Simulation summary

Q: What does r²SCAN give for Sc6Rh5Zn in Immm?
A: The bare conduction-electron plasma energy E_p is 3.91 eV, the smallest eigenvalue of the unscreened plasma frequency tensor is 3.53 eV, the lowest bulk plasmon energy is 11.70 eV, the localized surface plasmon resonance quality factor −ε_1/ε_2 at 633 nm is 0.53, the opaque-surface solar absorptance α_sol is 40 % and the T_lum (film thickness 10 nm) is 48 %.

Q: What does r²SCAN give for La3Ag4P4O2 in I4/mmm, #139?
A: The zz component of the Ag electric-field-gradient tensor in its principal axis system is -9.04 ×10²¹ V/m², the electric field gradient asymmetry η at the silver nucleus is 0.71, the zz component of the O electric-field-gradient tensor in its principal axis system is 0.35 ×10²¹ V/m², the electric field gradient asymmetry η at the oxygen nucleus is 0.00, the absolute value of eQV_zz/h at the oxygen nucleus is 0.216 MHz and the O NQR frequency ν_NQR (highest line) is 0.065 MHz.

Task: estimate the r²SCAN result for Zr4ZnGa in P4/mcc.
Answer: ε_2^inter(3 eV) 12 and ε_2^inter(5 eV) 7.8

Q: What does r²SCAN give for La5Ni2Ge5 in C2/m?
A: The minimum nickel–germanium bond distance d_min is 2.40 Å, the Ge–Ge nearest-neighbor distance is 2.73 Å, the minimum lanthanum–nickel bond distance d_min is 3.05 Å and the minimum lanthanum–germanium bond distance d_min is 3.11 Å.

Task: estimate the r²SCAN result for CoNiGa3 in P2/m, #10.
Answer: magnetic moment per atom 0.04 μB per atom

Task: estimate the r²SCAN result for FeCo4Zn2 in Cmmm, #65.
Answer: formation enthalpy 0.00 eV per atom

Q: What does r2SCAN+rVV10 give for C20H14OS in P2_1/m, #11?
A: The formation enthalpy is 0.00 eV per atom.

Q: What does r²SCAN give for CaPtIn3 in Pnma?
A: The zz component of the Ca electric-field-gradient tensor in its principal axis system is 2.00 ×10²¹ V/m², the electric field gradient asymmetry η at the calcium nucleus is 0.43, the absolute value of eQV_zz/h at the calcium nucleus is 1.97 MHz and the Ca NQR frequency ν_NQR (highest line) is 0.414 MHz.

Q: What does r2SCAN+U shifted to the HSE06 gap give for vanadium(III) metaphosphate in Cc, #9?
A: The index of refraction along b at a wavelength of 589 nm is 1.64, the refractive index along the c axis at 589 nm is 1.66 and the index of refraction for 589 nm light polarized perpendicular to the bc-plane is 1.66.

Task: estimate the r2SCAN+rVV10 result for Cs2Pr2ZrSe6 in C2/m, #12.
Answer: electron effective mass m_e* along the b direction 0.39 m0, conduction-band effective mass 22° off the bc-plane normal 0.86 m0 and effective mass of electrons at an angle of 11° to [10−1] 2.0 m0

Task: estimate the r2SCAN+rVV10 result for CsCdAuS2 in Cmme.
Answer: zz component of the Cs electric-field-gradient tensor in its principal axis system 3.10 ×10²¹ V/m², electric field gradient asymmetry η at the cesium nucleus 0.06, absolute value of eQV_zz/h at the cesium nucleus 0.257 MHz, Cs NQR frequency ν_NQR (highest line) 0.055 MHz, zz component of the Cd electric-field-gradient tensor in its principal axis system 5.83 ×10²¹ V/m² and electric field gradient asymmetry η at the cadmium nucleus 0.02

Q: What does r²SCAN give for Sr5RhAg in P2_1/m, #11?
A: The minimum strontium–rhodium bond distance d_min is 3.02 Å and the minimum strontium–silver bond distance d_min is 3.24 Å.